Calculated properties

A neutral Yb vacancy in LiYbCu2P2 (space group P-3m1) (24-atom cell) was studied in BEEF-vdW, where its density of states within about 0.4 eV of the Fermi level equals 0.307 states/eV per atom.

Within r²SCAN+SOC, a neutral Pd vacancy (12-fold site) in MgPd7Sb2As2 (space group C2/m) (48-atom cell) is found to have a density of states within about 0.4 eV of the Fermi level of 0.434 states/eV per atom.

Within MVS, Y substituting for Ba in Ba2CuO3 (space group Immm) (1 in 10) (remark: doubtful: the average over energy may be far from the value at the Fermi level itself, and can even change the other way) is found to have a density of states within about 0.4 eV of the Fermi level of 0.177 states/eV per atom.

rock-salt ScSe (space group Fm-3m) was studied in r2SCAN, where its density of states within about 0.4 eV of the Fermi level equals 0.618 states/eV per atom.

Rhodium substituting for tungsten in WC-type tungsten mononitride (1 in every 18 substituted) was studied in vdW-DF3-opt1, where its density of states within about 0.4 eV of the Fermi level equals 0.448 states/eV per atom.

Within PBEsol, silver substituting for ruthenium (site 3 of 5) in Ru3Rh (space group #187) (doped with 2.78% silver) is found to have a density of states within about 0.4 eV of the Fermi level of 0.949 states/eV per atom.

Hafnium substituting for niobium (site 1 of 2) in NbRh (space group #10) (1 in every 12 substituted) was studied in PBEsol, where its density of states within about 0.4 eV of the Fermi level equals 0.874 states/eV per atom.

Bismuth substituting for tungsten (next to 4 Mo and 4 W) in TaW3Mo2 (space group #123) (1 in every 12 substituted) was studied in mBEEF, where its density of states within about 0.4 eV of the Fermi level equals 0.558 states/eV per atom.

Within r²SCAN+D3(BJ), a neutral Zn vacancy in LaSc2Zn (space group P4/mmm) (32-atom cell) is found to have a density of states within about 0.4 eV of the Fermi level of 1.213 states/eV per atom.

Within PBEsol, platinum substituting for indium in indium monobismuthide (space group #129) (1 in every 16 substituted) is found to have a density of states within about 0.4 eV of the Fermi level of 0.422 states/eV per atom.

Within r2SCAN, tin substituting for indium in SrPtAuIn (space group #160) (1 in every 8 substituted) (remark: doubtful: the average over energy may be far from the value at the Fermi level itself, and can even change the other way) is found to have a density of states within about 0.4 eV of the Fermi level of 0.390 states/eV per atom.

Fe4Pt5Ni (space group P4/mmm) was studied in HSE06, where its density of states within about 0.4 eV of the Fermi level equals 0.415 states/eV per atom, its spin polarisation near the Fermi level equals -49.42 % and its largest spin moment on one atom equals 3.530 μB.